[r2SCAN] Ni2TaAl in Fm-3m: mean linear thermal expansion (100 K) = 6.7 ppm/K, mean linear thermal expansion (200 K) = 9.2 ppm/K, mean linear thermal expansion (300 K) = 10.0 ppm/K, mean linear thermal expansion (400 K) = 10.3 ppm/K, mean linear thermal expansion (500 K) = 10.4 ppm/K, mean linear thermal expansion (700 K) = 10.6 ppm/K
[r2SCAN+rVV10] tetragonal AlGaMnSe₄ in I-4, at T = 600 K: frequency below which heat is carried (50%) = 37 cm-1, frequency below which heat is carried (90%) = 84 cm-1
[HSE06 with spin–orbit coupling] SrCrO4 in P21/c, electrons (remark: The electrons are so heavy that they may hop rather than move in bands, which the calculation assumes): Seebeck coefficient at 600 K (doping 1e+18 per cm³) = -854 μV/K, Seebeck coefficient at 600 K (doping 1e+19 per cm³) = -655 μV/K, Seebeck coefficient at 600 K (doping 1e+20 per cm³) = -457 μV/K, Seebeck coefficient at 600 K (doping 1e+21 per cm³) = -258 μV/K
[r2SCAN with spin–orbit coupling] monoclinic ordered WSe₀.₅S₁.₅ in Pm, free holes (remark: The undoped crystal's own electrons and holes change the coefficient by 10 μV/K or more up to 10¹⁸ per cm³ at 900 K, and the second set's often at heavier doping and lower temperature too. Those values hang on the gap, and on giving electrons and holes the same relaxation time. r2SCAN usually makes a gap too narrow. HSE06 gives these bands a gap of 1.39 eV): Seebeck coefficient at 900 K (doping 1e+18 per cm³) = 544 μV/K, Seebeck coefficient at 900 K (doping 1e+19 per cm³) = 401 μV/K, Seebeck coefficient at 900 K (doping 1e+20 per cm³) = 214 μV/K, Seebeck coefficient at 900 K (doping 1e+21 per cm³) = 91 μV/K
[r2SCAN] EuIrGe2 in Cmcm: percent change of axes for 1 percent of volume (a) = 0.44, percent change of axes for 1 percent of volume (b) = 0.18, percent change of axes for 1 percent of volume (c) = 0.38
[r2SCAN] Al(IO3)3 in P63, at 600 K: frequency below which heat is carried (50%) = 39 cm-1, frequency below which heat is carried (90%) = 106 cm-1
[r2SCAN with spin–orbit coupling] tetragonal AlClH₄Na₂O₄ in P4/nmm, free holes: Seebeck coefficient at 600 K (doping 1e+18 per cm³) = 764 μV/K, Seebeck coefficient at 600 K (doping 1e+19 per cm³) = 566 μV/K, Seebeck coefficient at 600 K (doping 1e+20 per cm³) = 368 μV/K, Seebeck coefficient at 600 K (doping 1e+21 per cm³) = 169 μV/K
[r2SCAN+U] tetragonal MgMn₂O₄ (magnesium manganese(III) oxide) in I4₁/a, at T = 600 K: cubic forces at classical thermal displacements percent of harmonic = 21, four phonon percent of heat carrying phonons scattering = 6, tunnelling percent of conductivity = 10